Task: estimate the HSE06-D3(BJ)//r2SCAN+rVV10 result for HfO2(-111) (monoclinic, hydroxylated, terminal OH 2.3/nm², bridging OH 2.3/nm²) (supercell area of 1.31 nm²) (remark: the reference surface relaxed to a lower form).
Answer: slab highest occupied molecular orbital (HOMO) energy, E − E_vac -7.52 eV and conduction band minimum of the slab relative to vacuum -1.61 eV